First-principles data

1. PdPb4 (Ccce): PBEsol mass density 11.56 g/cm³, ⟨dNN⟩ 2.863 angstrom, lattice constant a 6.709 angstrom, b-axis lattice constant 12.20 angstrom, lattice constant c 6.568 angstrom, mean bond length at the Pd site for 8-fold coordination 2.883 angstrom
2. MoP (P63/mmc), (11-20) surface, 6.4 Å film: PBEsol γ_surf 2.42 J/m2
3. HfN₃Ti₂ (P2/m, No. 10), substitutional S impurity at the N site (site 4 of 4), 1-in-12 replacement: PBE density of states within about 0.4 eV of the Fermi energy 0.422 states/eV per atom
4. ZnO, (10-10) film, about 11 Å thick, with Cd for the outermost Zn: HSE06@PBE ionization potential 6.52 eV
5. Cd₂HgSTe₂ (0 1 0) surface (Imm2, No. 44), 6.7-Å-thick slab: HSE06@PBE calculated VBM–CBM gap 1.47 eV
6. Al2AsSb (R3m), (11-20) surface, 6.2 Å film: LDA ionization potential 5.26 eV
7. R8 germanium (R3̄, No. 148): GFN1-xTB (tight binding) density of states within about 0.4 eV of the Fermi energy 0.137 states/eV per atom
8. Cd₂SeTe₂Zn (P3m1, No. 156): WC (remark: doubtful: it includes the strain energy of another functional's geometry) enthalpy of formation -0.37 eV per atom
9. CdMg₃S₄ (Pm3̄m, No. 221), neutral S interstitial, 32-atom host supercell: HSE06@PBE calculated largest eigenvalue gap in the neighborhood of the Fermi level 1.412 eV, calculated E_gap (HOMO-LUMO) 1.412 eV
10. monoclinic Cr₅Te₈ (C2/m, No. 12), neutral Cr interstitial, supercell of 26 atoms, under tellurium-rich conditions: LDA (remark: doubtful: it includes the strain energy of another functional's geometry) energy of formation 0.88 eV
11. Bi₂Sb₂Se₃Te₃ (Cm, No. 8): WC hole effective mass mh* harmonically averaged over directions 0.427 mₑ
12. B₂CoFe (0 1 0) surface (Pmc2₁, No. 26), 11.7-Å-thick slab: PBEsol work function φ 4.77 eV
13. zinc-blende magnesium selenide (1 1 0) surface (F4̄3m, No. 216), 12.6-Å-thick slab: PBE+D3(BJ) ionization potential 6.24 eV
14. In₄S₂SeTe (R3m, No. 160): PBE+D3(BJ) lattice constant a 4.035 angstrom, lattice constant c 49.42 angstrom
15. CoMn₂Pd (1 1 0) surface (P4/mmm, No. 123), 8.3-Å-thick slab: r²SCAN work function φ 4.44 eV
16. aurous iodide (AuI) (P4₂/ncm, No. 138), two-dimensional crystal, 3-layer stack: LDA ionization potential 4.94 eV